BiGd2O2 (101) in No. 139, terminated by half a plane of Bi over O; r2SCAN; mean in-plane tensile surface stress: 0.0 N/m